DFT results

We ran DFT (PBEsol) on polar orthorhombic (Pca21) HfO2 with Si on 3.12% of the cation sites and uncompensated vacancies on 3.12% of the O sites (stress-free, one quasi-random Hf31SiO62 cell) (remark: not checked against measurements) and found that its B_VRH is 210 GPa and its shear modulus G (VRH) is 106 GPa.
We ran DFT-LDA on Si-alloyed polar Pca2₁ HfO2 with Si on 3.12% of cation sites (stress-free, one SQS (Hf31SiO64), homogeneous switching, polar layers become spacers and spacers become polar) (remark: not checked against measurements) and found that its relative energy of the reversed state (initial state = 0, dopants not redistributed) is 0.1 meV per formula unit and its ½ΔP on switching, c-axis component is 52.3 μC cm⁻².
When Ru(10-15) with adsorbed CH3C(C)C(CH2)CH2 is calculated with optB88-vdW//rev-vdW-DF2 (remark: the same calculation in rev-vdW-DF2 missed its lab check), the formation energy referenced to gas-phase CH4 and H2 is 3.69 eV.
We ran rev-vdW-DF2 on AlH3(N(CH3)3) adsorbed on Al/Ni-terminated NiAl(110) precovered with 22.4 Ni per nm² (0.94 nm² cell) (remark: a bond is so stretched that an adsorbate may be little more than its pieces; an adsorbed state may be short-lived; it may split as it lands) and found that its Bader net charge Q_ads is 0.78 e, its work function shift upon adsorption is -2.04 eV and its maximum harmonic vibrational wavenumber of the adsorbate is 3040 cm⁻¹.
We ran HSE06 (partly with r2SCAN force constants) + T-matrix and Boltzmann transport on Mg_B in cubic BP (-1 charge state, 1 × 10²⁰ defects per cm³, at 300 K within the relaxation time approximation, excluding scattering by free carriers) (remark: the same calculation in r2SCAN missed its lab check on dopants that give free carriers) and found that its upper cutoff frequency for 50% of the cumulative phonon thermal conductivity is 2.9 THz and its MFP below which phonons contribute 50% of the lattice thermal conductivity is 850 nm.
We ran PBE0-D3(BJ)//ωB97X-D3(BJ) on the gas-phase dissociative ionization e⁻ + LaCl3(NHMe2) → LaCl2(NHMe2) + Cl⁺ + 2 e⁻ (remark: not checked against measurements) and found that its thermodynamic threshold energy at 0 K is 18.55 eV.
When the reaction Zn* + BCl3(g) → [1 B in Zn's place, with 1 Cl adsorbed]* + ZnCl2(g) at a top Zn atom (originally bonded to 3 O) on pristine wurtzite ZnO(10-10) (1.34 nm² surface cell) is calculated with rev-vdW-DF2//r2SCAN+rVV10 (remark: not checked against measurements), the reaction energy of the conversion is -2.95 eV.
When the reaction cyclo[CH(SiH)CHCHCHCH]* → (Cp)* + SiH* on Si-terminated TaSi2(10-12) is calculated with RPBE//rev-vdW-DF2, the barrier height from the adsorbed reactant to the transition state is 0.54 eV.
When the gas-phase ion-pair formation e⁻ + ZrF2(NH2) → ZrF(NH2)⁺ + F⁻ + e⁻ is calculated with ωB97M-V//ωB97X-D3(BJ) (remark: not checked against measurements), the thermodynamic threshold energy at 0 K is 10.12 eV.
We ran r2SCAN+rVV10//rev-vdW-DF2 on surface decomposition of SiH3Cl* to SiH3* + Cl* on the Si termination of Mo5Si3(110) (remark: the same calculation in rev-vdW-DF2 missed its lab check; a lower path, on which other bonds change too, may exist; it probably has a faster way to split) and found that its barrier height from the adsorbed reactant to the transition state is 1.14 eV and its transition-state energy relative to the gas-phase reactant is -0.30 eV.
When O on As's site next to a vacancy of Ga in zinc-blende GaAs (space group F-43m) (charge 0, spin 1, about Cs symmetry, nucleus: As with 4 Ga at 2.45 to 2.49 Å, 6.77 Å from the atom with the most spin, mean of 2 alike) is calculated with r2SCAN on HSE06 geometries (remark: the isotropic part lacks core polarization; in a test radical the isotropic part was over 25% off the all-electron value), the isotropic hyperfine coupling to arsenic-75 is 13.9 MHz and the ⁷⁵As anisotropic hyperfine constant b (A∥ = a + 2b) is 5.58 MHz.
When a surface Mo atom (bonded to O and 10 Mo, and to S of the adsorbate; 1.1 Å below the adsorbate-free surface's top heavy atom) beside intact adsorbed PhSH on O(2×1)/Mo(110) with threefold-hollow adsorption at θ_O = 0.5 (areal coverage of 0.89 per square nanometer) is calculated with r2SCAN on r2SCAN+rVV10 geometries, the initial-state Bader charge of Mo (no core hole) is 0.45 e and the Mo Bader charge (core-hole state, incl. hole charge) is 0.01 e.
We ran DFT (r2SCAN) on an O atom (neighbours Zn at 2.09 Å (which has 4 O), In at 2.10 Å (5 O), In at 2.12 Å (6 O), Zn at 2.16 Å (4 O); 2.45 Å from the defect) at an O vacancy holding one H (charge -1; as H on metal; the missing O was bonded to 1 In and 2 Zn; nearest metals Zn at 1.8 Å, Zn at 2.0 Å, In at 2.2 Å, In at 3.2 Å and Zn at 3.3 Å) in non-crystalline In-Zn oxide of metal composition In:Zn = 1:2 (remark: not checked against measurements; a learned potential made the glass; it may ionize in a larger cell; metals trap two of the electrons, and in HSE06 such forms are almost never as stable as charge +1; without the cell's charged background, about 0.2 eV higher per unit of positive charge; with the core hole its sign may differ) and found that its O 1s XPS binding energy shift (initial-state approximation) referenced to the mean of all O sites in the defect-free film is 0.41 eV and its initial-state ΔBE(O 1s) vs. the same atom without the defect is 0.47 eV.
We ran ωB97M-V/SMD//B3LYP-D4 on water attack on BF2–OSi(OH)3 with B–O bond rupture in the aqueous phase (molecular model of borosilicate glass) (3 additional explicit water molecules, pure water, associative mechanism) (remark: this method missed its lab check; the change with temperature is unreliable) and found that its Gibbs free energy of activation ΔG‡ at 80 °C for the greatest climb from the reactants or any previously reached minimum is 42.8 kJ/mol, its log10 of the reaction rate per bond in 1/s from the Eyring equation for pure water at 80 °C is 6.5, its Gibbs free energy of activation ΔG‡ at 160 °C for the greatest climb from the reactants or any previously reached minimum is 42.0 kJ/mol and its log10 of the reaction rate per bond in 1/s from the Eyring equation for pure water at 160 °C is 7.9.
We ran DFT-LDA on polar orthorhombic (Pca21) HfO2 with V on 12.5% of the cation sites and compensating vacancies on 3.12% of the cation sites (stress-free, one quasi-random Hf27V4O64 cell, uniform polarization reversal through the tetragonal structure) (remark: not checked against measurements; the tetragonal structure is distorted) and found that its transition-state energy for polarization switching, relative to the initial polar state is 98.7 meV per formula unit, its relative energy of the reversed state (initial state = 0, dopants not redistributed) is 45.3 meV per formula unit and its ½ΔP on switching, c-axis component is 48.5 μC cm⁻².
When a regular Si-N bond near the interface of Si3N4 on the polar faces of GaN (1.1 Å into the amorphous Si3N4 from interface 2, the N face, (000-1), of GaN against Si3N4, total charge 0, reaction: Si-N + H2O → Si-OH + H-N) is calculated with HISS (remark: one path at one site in one model; the bonds that change differ from those named; an end point may not be fully relaxed; may include a change elsewhere in the stack; the path dips below its end; not checked against measurements), the final-state energy on the reaction path, measured from the unreacted neutral site and isolated H2O is -0.44 eV.